[DFT (PBE)] stannous fluoride in P4₁2₁2, +0.8% uniaxial strain along [100]: calculated band gap = 3.31 eV